Simulation summary

Formula & Case & Functional & Remark & Result \\
\hline
clean (100) surface of TiN & surface Ti atom (bonded to H and 5 N; 0.1 Å above the adsorbate-free surface's top heavy atom) beside reacted HBr (split into Br (on Ti) and H (on Ti)), coverage 0.86 × 10¹⁴ cm⁻² & RPBE ΔSCF on r2SCAN+rVV10 geometries & its lab check passed, but had no case like this; its calibration, in a metal, may not carry over; other products may be lower & Ti 2p3/2 core-level binding energy relative to E_F (calibrated against one experimental peak) 454.94 eV \\
m-phase HfO2(010) film between TiN(001) contacts with 7.5 added oxygen atoms per square nanometer & Ti atom (bonded to 2 O at 1.87 to 2.01 Å and 5 N at 2.09 to 2.40 Å; in the electrode's outer plane) in a stack & PBEsol ΔSCF on r2SCAN geometries & atoms' shifts narrowly missed their lab check; one small model of the interface & Ti 2p3/2 core-level binding energy referenced to E_F and calibrated against one experimental peak 456.55 eV; Ti 2p core-level shift relative to the mean binding energy inside the electrode 0.97 eV; initial-state Ti 2p CLS (vs. electrode interior average) 0.81 eV; Ti 2p final-state shift (screening part only) relative to the electrode-interior mean 0.16 eV \\
pristine (001) facet of C54-type TiSi2 & surface Ti atom (bonded to 8 Si, and to Cl of the adsorbate; 0.1 Å above the adsorbate-free surface's top heavy atom) beside reacted SiMe3Cl (split into C3H9Si (on Si and Ti) and Cl (on Ti)), coverage 0.64 × 10¹⁴ cm⁻² & PBEsol ΔSCF on r2SCAN+rVV10 geometries & its lab check passed, but had no case like this; the thin slab distorts; the surface is metastable, as it has a lower form; its calibration, in a metal, may not carry over; other products may be lower & Ti 2p3/2 core-level binding energy relative to E_F (calibrated against one experimental peak) 454.23 eV \\
clean anatase TiO2(101) surface & surface Ti atom (bonded to 5 O, and to N of the adsorbate; 0.4 Å below the adsorbate-free surface's top heavy atom) beside the adsorbed product of the step SiMe3(NMe2) → SiMe3* + NMe2*, coverage 0.86 × 10¹⁴ cm⁻² & r2SCAN ΔSCF on r2SCAN+rVV10 geometries & its lab check passed, but had no case like this; its calibration, in a metal, may not carry over; the product may have lower forms; less sure for a transition metal in a compound & Ti 2p3/2 XPS peak position on a binding-energy scale zeroed at the adsorbate-free surface's vacuum level and calibrated with one measured line 462.96 eV \\